| Compound | Symmetry | Case | Theory | Result | expt. |
|---|---|---|---|---|---|
| LaCo3B4O12 | R32 | - | LDA | theoretical lowest direct bandgap 0.657 eV | - |
| ZrSiO4 (zirconium silicate) | P2 | - | SevenNet-l3i5 (machine-learned potential) | ΔH_f -2.95 eV/atom | ZrSiO4 (phase not stated): formation enthalpy = -2024 kJ/mol (single crystal, 298.15 K, derived from oxide decomposition equilibrium) |
| NbScBa2O6 | P4/mmm | - | LDA | theoretical band gap 0.48 eV | - |
| Y2InN3 | P-3m1 | - | HSEsol | theoretical lowest direct bandgap 1.887 eV | - |
| KBiO2 | P4mm | - | LDA | theoretical lowest direct bandgap 1.012 eV | - |
| TiSnBa2O6 | P4/mmm | -2% biaxial strain in the (001) plane | HSE | theoretical lowest direct bandgap 3.502 eV | - |
| Sr | Im-3m | +1.6% biaxial strain in the (001) plane, other dimensions held | r²SCAN | theoretical band gap 0.00 eV | unstrained Sr (fcc, Fm-3m): band gap = 0 eV (a metal, no gap) |
| SmMn2Si2 | I4/mmm | -1% biaxial strain in the (001) plane | MACE-MPA-0 (machine-learned potential) | strain energy 1.879 meV/atom; half-trace of the in-plane stress tensor (compression negative) -1.861 GPa | - |